4H-SiC, Ta_Si defect, polytype 4H, cubic (k) Si site, charge state +1, direction-averaged, carrier scattering of phonons omitted; PBEsol (partly with r2SCAN force constants) + T-matrix and Boltzmann transport (remark: the same calculation in r2SCAN missed its lab check on dopants that give free carriers; the defect's scattering is probably a little low; rough, as it's largely extrapolated to long waves; from a small supercell, whose images affect the defect strongly); lattice thermal conductivity at 300 K (1e21 defects/cm³): 36.3 W/(m K)